Q: What does CCSD(T)//ωB97X-D3(BJ) give for the gas-phase dissociative ionization e⁻ + CH2OMe → OCH3⁺ (rearranged) + CH2 + 2 e⁻ (parent molecule: methoxymethyl radical) (remark: not checked against measurements)?
A: The Eth (thermochemical, 0 K) is 11.28 eV.

Task: estimate the ωB97M-V//ωB97X-D3(BJ) result for the gas-phase dissociation Ti(NMe2)2⁻ → Ti(NMe2) + NMe2⁻ (remark: not checked against measurements; a ground state's spin is unsure).
Answer: dissociation energy at 0 K 3.38 eV

Q: What does HSE06 on r2SCAN geometries give for a Ga atom (bonded to 4 O at 1.85 to 1.88 Å) (the higher in coupling of 2 such) in low-density a-InGaZnO₄ model with ρ = 4.75 g·cm⁻³ (defect-free, quenched sample 6) (remark: such values missed their lab check; a learned potential made the glass)?
A: The ⁷¹Ga NMR quadrupolar coupling parameter C_Q is 20.3 MHz.

Task: estimate the r2SCAN-D4//ωB97X-D3(BJ) result for gaseous TaMe⁻ (quartet, anion of: methyltantalum) (remark: the doublet is spin-contaminated, so the true gap may differ much).
Answer: ΔEel(quartet → doublet) 0.31 eV

Q: What does DFT-PBEsol give for the band of the rock of CH3 bonded to Si (mixed with the symmetric Si-O stretch of O bonded to two Si; the 2nd highest in wavenumber of 3 such; 2 modes per cell) at the reacting site after the step O-H* + O-SiMe2(NMe2)* → (O)2SiMe2* + HNMe2 (earlier: SiMe2(NMe2)2 binds at O-H and loses NMe2 as HNMe2) on amorphous SiO₂ with a surface OH density of 4.1 nm⁻² (1.5 nm² cell) (remark: not checked against measurements; one small patch, and a learned potential made the glass; the product may have lower forms)?
A: The per-cell infrared absorption intensity for light polarized normal to the surface is 0.1 km/mol.

Task: estimate the ωB97X-D3(BJ) result for gaseous MoCp2(OH) (name: bis(cyclopentadienyl)(hydroxo)molybdenum).
Answer: charge on the Mo atom from Hirshfeld population analysis (HPA) 0.44 e, net charge on each Cp ligand from Hirshfeld population analysis -0.08 e, sum of Hirshfeld atomic charges over the OH ligand -0.29 e, Hirshfeld spin population ρ_spin(Mo) 0.70, Hirshfeld spin population on each cyclopentadienyl ligand 0.09 and Hirshfeld spin density on the hydroxide ligand 0.14

Q: What does rev-vdW-DF2 give for CoO(iPr-amd) adsorbed on Co(0001) (iPr-amd: N,N'-diisopropylacetamidinate)?
A: The Bader net charge Q_ads is -0.95 e, the adsorption-induced work function change at a coverage of one adsorbate per 1.33 nm² is -1.42 eV and the highest harmonic wavenumber of the adsorbate is 3059 cm-1.

Task: estimate the optB88-vdW//rev-vdW-DF2 result for *BH₃ → *BH₂ + *H over Mo(321) (remark: not checked against measurements).
Answer: energy of reaction with all species adsorbed separately -0.65 eV

Task: estimate the ωB97M-V//ωB97X-D3(BJ) result for the gas-phase fragmentation reaction [Ta(NH₂)₅]⁺ → [NH₂]⁺ + Ta(NH₂)₄ (remark: not checked against measurements).
Answer: dissociation energy at 0 K 7.01 eV

Task: estimate the DFT-r2SCAN result for an O–vacancy defect pair (OC–VSi) in 4H-CSi (space group P6₃mc) (in its lowest form at each charge) (remark: not checked against measurements).
Answer: (1+/0) defect level above the top of the valence band 0.63 eV, ∂(ε(+1/0) − E_VBM)/∂P -7 meV/GPa and d(EC − ET)/dp, +1/0 level 9 meV/GPa

Q: What does r2SCAN with HSE06 band edges + a polaron self-interaction correction give for Sr substituting for Al (SrAl) in wurtzite AlN (in the growth that favours it most, with chemical potentials relative to the elements of -0.75 eV for Sr and -2.23 eV for Al) (remark: not converged with the cell's size; not checked against measurements)?
A: The formation energy at the VBM for charge state 0 is 4.46 eV.

Q: What does transition-state theory on HSE06-D3(BJ)//r2SCAN+rVV10 give for the reaction [C2H5O]* + HfCl4 → Cl* + [C2H5O]HfCl3 at a full inhibitor layer of ethanol (bound by EtOH + OH* → C2H5O* + H2O; 5.6 per nm²), less one molecule per cell, on Cu₂O(100) with a bridging OH density of 5.6 nm⁻², as a model of the native oxide on Cu (1.43 nm² cell, gas at 10 Pa) (remark: not checked against measurements; from a constrained structure, not a true saddle; in the adsorbed product the ligand only bridges to the surface; other bonds change too; with estimated vibrations)?
A: The decadic logarithm of the reverse reaction rate constant, k in s⁻¹, at 250 °C is 9.4.

Q: What does rev-vdW-DF2 give for the reaction RhCp(CO)* → Rh(CO)* + (Cp)* on Al/Rh-terminated RhAl(110) (remark: this method missed its lab check)?
A: The energy barrier for the surface reaction from the adsorbed initial state is 0.88 eV.

Task: estimate the RPBE//rev-vdW-DF2 result for the reaction cod* → cyclo[CCH2CH2CHCHCH2CH2CH]* + H* on Al-terminated θ-CuAl2(001) (cod: 1,5-cyclooctadiene) (remark: not checked against measurements).
Answer: energy of reaction with all species adsorbed separately 0.46 eV

Task: estimate the r2SCAN-D4/SMD//B3LYP-D4 with 12 explicit outer waters result for the aqueous equilibrium [Bi(OH)(H2O)5]²⁺ ⇌ [Bi(OH)2(H2O)4]⁺ + H⁺ (remark: the same calculation in ωB97M-V/SMD missed its lab check; the method's mean absolute error on like measurements is 2.6 log units).
Answer: acidity constant pK_a at 25 °C 0.7

Q: What does binary-encounter-Bethe (BEB) theory on Hartree-Fock orbitals with an ωB97M-V threshold give for gaseous In(O2CH) (name: (formato)indium) (remark: not checked against measurements)?
A: The total electron ionization (EI) cross-section maximum is 8.38 Å² and the electron impact energy at maximum σ_ion is 89 eV.

Task: estimate the ωB97M-V//ωB97X-D3(BJ) result for the product complex of the vapor-phase ligand redistribution HfF₄ + AlI₃ → HfF₃I + AlFI₂ (singlet) (remark: not checked against measurements).
Answer: ΔH(298 K) relative to separated reactants -138.5 kJ/mol

Q: What does harmonic transition-state theory on optB88-vdW//rev-vdW-DF2 give for the elementary step *C₆H₆ → *cyclo[CCHCHCHCHCH] + *H on the Ni(111) facet (remark: the same calculation in rev-vdW-DF2 missed its lab check on barriers)?
A: The 200 °C forward rate constant, log10(k/s⁻¹) is 1.1, the 300 °C forward rate constant, log10(k/s⁻¹) is 3.4, the 400 °C forward rate constant, log10(k/s⁻¹) is 5.0, the log10 of the reverse rate constant in s⁻¹ at 300 °C, per site at unit coverages is 9.2 and the base-10 logarithm of the reactive sticking coefficient at 300 °C is -0.1.

Q: What does CCSD(T)//ωB97X-D3(BJ) give for dissociative electron ionisation of an isolated FeBr(CO) molecule giving neutral Fe(CO), Br⁺ and 2 outgoing electrons (remark: not checked against measurements; a ground state's spin is unsure)?
A: The Eth (thermochemical, 0 K) is 16.04 eV.

Q: What does LAK on r2SCAN geometries give for an In atom (bonded to 6 O at 2.08 to 2.36 Å) in amorphous indium gallium zinc oxide with an atomic ratio of In:Ga:Zn = 2:1:1 (defect-free, quenched sample 1) (remark: such values missed their lab check, which had only other elements; a learned potential made the glass)?
A: The QCC C_Q for In-115 is 266 MHz.

Q: What does r2SCAN + Landauer transport give for Sc at the (10-12)[1-210] symmetric tilt grain boundary in hcp Ru (substituting for Ru, 1.46 solute atoms per nm²) (remark: this method missed its lab check on pure metals' clean boundaries; may not be converged)?
A: The increase in resistance-area product over the clean boundary is 0.024 fΩ m², the specific resistance (resistance × area) is 0.568 fΩ m², the 1 − T̄ (T̄ = mean electron transmission probability) is 49.8 % and the ballistic Landauer conductance per unit area is 0.8759 ×10¹⁵ S/m².

Task: estimate the DFT-r2SCAN result for N trapped at a vacancy in Zr (space group P63/mmc) (N next to 5 Zr) (remark: not checked against measurements; a site further from the vacancy may bind it more).
Answer: binding energy of interstitial nitrogen to the vacancy excluding ZPE (positive for attraction) -0.53 eV and ZPE-corrected binding energy of interstitial nitrogen to the vacancy (positive for attraction) -0.52 eV

Q: What does r2SCAN + a Boltzmann size-effect model give for LaOs₂Si₂ (space group I4/mmm) ((100) top surface, current along [010], single crystal with fully diffuse surfaces) (remark: not checked against measurements; its bulk resistivity comes from a calculation that missed its lab check)?
A: The thin-film resistivity at 295 K and 5 nm thickness is 46.1 micro-ohm cm, the thin-film resistivity at 295 K and 10 nm thickness is 37.0 micro-ohm cm and the thin-film resistivity at 295 K and 20 nm thickness is 31.8 micro-ohm cm.

Task: estimate the HSE06 on r2SCAN geometries result for a Ga atom (bonded to 5 O; 2.89 Å from the defect) at interstitial H (charge -1; as H on metal; nearest metals Ga at 1.6 Å, Ga at 2.1 Å, Ga at 2.9 Å, Zn at 3.1 Å and Zn at 3.2 Å) in amorphous Ga-Zn oxide (Ga:Zn = 2:1) (remark: such values missed their lab check; a learned potential made the glass; usually not the lowest form at this charge; includes a lasting rearrangement of the glass).
Answer: ⁷¹Ga NMR quadrupolar coupling parameter C_Q -24.7 MHz

Task: estimate the r2SCAN-D4//ωB97X-D3(BJ) result for the gas-phase dissociative electron attachment e⁻ + GeCl2(PMe3) → GeCl(PMe3) + Cl⁻ (remark: not checked against measurements).
Answer: Eth (thermochemical, 0 K) 0.38 eV

Task: estimate the r2SCAN-D4//ωB97X-D3(BJ) result for the gas-phase ion-pair formation e⁻ + GeMeF → GeMe⁺ + F⁻ + e⁻ (remark: not checked against measurements).
Answer: Eth (thermochemical, 0 K) 9.27 eV

Task: estimate the ωB97M-V/SMD//B3LYP-D4 with no outer waters result for the reaction of [Cu(H₂O)₆]²⁺ with H₃SiO₄⁻ in water to give [Cu(H₃SiO₄)(H₂O)₅]⁺ and H₂O (ligand, in any protonation state: silicate) (remark: this method missed its lab check; the method's mean absolute error on like measurements is 8.1 log units).
Answer: common logarithm of the equilibrium binding constant at 25 °C 12.2 and standard Gibbs energy of reaction (ΔrG°) at 25 °C -69.8 kJ/mol

Task: estimate the DFT-r2SCAN result for the C-C pair (C off-centre on a vacant Ni site) in NiAl (space group Pm-3m) (CsCl type structure, 108-site supercell, 1.39 Å apart, on lattice sites 2.86 Å apart, sharing 2 host neighbours, one C beside 1 Ni and 4 Al, one C beside 4 Al).
Answer: off-center displacement of C (higher of 2 different values) 1.86 Å and shortest C-Ni interatomic distance 1.98 Å

Task: estimate the binary-encounter-Bethe (BEB) theory on Hartree-Fock orbitals with an ωB97M-V threshold result for gaseous GaH2(OH) (name: dihydrido(hydroxo)gallium) (remark: not checked against measurements).
Answer: total electron-impact ionization cross section at 100 eV 5.37 Å², total electron-impact ionization cross section at 200 eV 4.55 Å², total electron-impact ionization cross section at 500 eV 2.93 Å² and total electron-impact ionization cross section at 1000 eV 1.88 Å²

Q: What does rev-vdW-DF2//r2SCAN+rVV10 give for the reaction [C4H9S]* + CoCp2 → C5H5* + [C4H9S]Co(C5H5) (CoCp2 = bis(cyclopentadienyl)cobalt) at a full inhibitor layer of butanethiol (bound by BuSH → C4H9S* + ½ H2; 6.1 per nm²), less one molecule per cell, on pristine Cu(111) (1.48 nm² cell) (remark: not checked against measurements; a lower path may exist; an inhibitor lifts off the surface, over an unknown barrier; an unconfirmed saddle)?
A: The transition-state energy relative to the separated reactants is 2.38 eV and the activation barrier relative to the adsorbed state is 2.77 eV.

Q: What does HSE06 (relaxed in HSE06) give for interstitial O in amorphous In-Ga-Zn oxide (In:Ga:Zn = 1:3:6) (mean over sites) (remark: a learned potential made the glass; not checked against measurements, and a related check on crystals missed)?
A: The effective correlation energy U is -0.88 eV.

Task: estimate the r2SCAN+rVV10 result for zinc- and silicon-codoped wurtzite AlN, with 25% and 25% of cation sites occupied, respectively (stress-free, one quasi-random Al24Zn12Si12N48 cell, single domain) (remark: this method missed its lab check).
Answer: piezoelectric strain coefficient d33 3.6 pm/V, piezoelectric strain coefficient d31 -1.7 pm/V, piezoelectric strain coefficient d15 -2.8 pm/V and d33,f of a substrate-clamped film along the c axis 2.74 pm/V